Within DFT-r2SCAN, Ba3Mg3Pd3ZnCd2 (Cm) is found to have a density of electronic states g(E) within roughly 0.4 eV on either side of the Fermi level of 0.535 states/eV per atom, a Γ-point frequency of the computational cell's topmost phonon branch of 274.8 cm-1 and an energy relative to the composition-weighted average of BaMgPdZn and BaMgPdCd in their R3m forms of 1.536 meV atom⁻¹.
Within rigid-ion Morse (force field), ordered Mg0.5Zn0.5O (Cmmm) (-0.5% isotropic strain within the (001) plane) is found to have an E_strained − E_unstrained of 0.187 meV atom⁻¹ and an average in-plane stress (tensile positive) of -0.463 GPa.
Hf2SiAsTe2 (P-4m2) was studied in HSE06+D3(BJ), where its cell volume per atom equals 21 A^3/atom.
Within DFT-r2SCAN, Ca2LaSc (P4mm) (on the lattice of Ca2LaY) is found to have a mean distance to the closest neighbouring atom of 3.590 Å and a mean distance between the scandium site and the 12 closest atoms of 3.638 Å.